DFT results

C20H10N4S2 (space group P-1), 2 GPa by r2SCAN+D3(BJ) => lowest optical phonon at the zone centre (negative if imaginary) 26.80 cm⁻¹
AgGe2As3 (space group Imm2) by PET-OMat-S (machine-learned potential) => lowest optical phonon at the zone centre (negative if imaginary) 43.72 cm⁻¹
WAl8 (space group I4/mmm) by SevenNet-0 (machine-learned potential) (remark: doubtful: it relaxed to a cell whose proportions differ from the given one's by over 8%) => lowest optical phonon at the zone centre (negative if imaginary) 93.38 cm⁻¹
Ag8Ga (space group I4/mmm) by MACE-MPA-0 (machine-learned potential) => lowest optical phonon at the zone centre (negative if imaginary) 72.97 cm⁻¹
IrCoSi4 (space group R-3m) by MACE-MPA-0 (machine-learned potential) => lowest optical phonon at the zone centre (negative if imaginary) 56.25 cm⁻¹
Fe2Li6CuAg (space group Cm) by PET-OMat-S (machine-learned potential) => lowest optical phonon at the zone centre (negative if imaginary) 61.60 cm⁻¹
Eu2SnSeTe2 (space group Immm) by PET-OMat-S (machine-learned potential) => lowest optical phonon at the zone centre (negative if imaginary) -53.97 cm⁻¹
MgZrIrIn (space group F-43m) by GGA-PBEsol => lowest optical phonon at the zone centre (negative if imaginary) 129.8 cm⁻¹
CdHgSeTe (space group Pmm2) by GGA-PBEsol => lowest optical phonon at the zone centre (negative if imaginary) 24.51 cm⁻¹
InAlS3 (space group P63/mmc), -2% biaxial strain in the (10-10) plane by GGA-PBEsol => lowest optical phonon at the zone centre (negative if imaginary) 47.21 cm⁻¹
Sr2ZrHfO6 (space group C2/m) by GGA-PBEsol => lowest optical phonon at the zone centre (negative if imaginary) 73.88 cm⁻¹
Ti4RuPt (space group P4/mmm) by MACE-MPA-0 (machine-learned potential) => lowest optical phonon at the zone centre (negative if imaginary) 87.29 cm⁻¹
Ba2Y2O4IBr (space group P4mm) by SevenNet-0 (machine-learned potential) => lowest optical phonon at the zone centre (negative if imaginary) -35.99 cm⁻¹
MnVO4 (space group Cmmm) by PET-OMat-S (machine-learned potential) => lowest optical phonon at the zone centre (negative if imaginary) 102.0 cm⁻¹
Ag2AuGa4 (space group C2/m) by GGA-PBEsol => lowest optical phonon at the zone centre (negative if imaginary) 44.56 cm⁻¹
NbW2Re4 (space group I4mm) by PET-OMat-S (machine-learned potential) => lowest optical phonon at the zone centre (negative if imaginary) 65.30 cm⁻¹